Task: estimate the transition-state theory on r2SCAN+rVV10 result for the reaction Mo(MeCp)(CO)2(NO) → Mo(MeCp)(CO)2* + NO* (Mo(MeCp)(CO)2(NO) = dicarbonyl(methylcyclopentadienyl)(nitrosyl)molybdenum) on clean (0001) facet of Ru (1.01 nm² supercell, gas pressure 10 Pa) (remark: this method missed its lab check on sticking probabilities; the product can fall back, so it assumes a further step that takes 1 s; with estimated vibrations).
Answer: common logarithm of the net per-site reaction rate in s⁻¹ at 150 °C, competition from other reactions ignored -2.9, common logarithm of the net per-site reaction rate in s⁻¹ at 250 °C, competition from other reactions ignored -2.0, common logarithm of the net per-site reaction rate in s⁻¹ at 350 °C, competition from other reactions ignored -1.4 and common logarithm of the net per-site reaction rate in s⁻¹ at 450 °C, competition from other reactions ignored -0.9

Q: What does transition-state theory on optB88-vdW//r2SCAN+rVV10 give for the reaction [C2H3O2]* + TiCl4 → Cl* + [C2H3O2]TiCl3* at a full inhibitor layer of acetic acid (bound by AcOH → C2H3O2* + ½ H2; 5.6 per nm²) on clean TiN(100) (1.78 nm² supercell, gas pressure 10 Pa) (remark: not checked against measurements; an unconfirmed saddle; the adsorbed precursor is ionized, so this holds only at about one per cell; the product can fall back, so it assumes a further step that takes 1 s; with estimated vibrations)?
A: The common logarithm of the net per-site reaction rate in s⁻¹ at 150 °C, competition from other reactions ignored is -10.6, the common logarithm of the net per-site reaction rate in s⁻¹ at 250 °C, competition from other reactions ignored is -11.3 and the common logarithm of the net per-site reaction rate in s⁻¹ at 350 °C, competition from other reactions ignored is -11.7.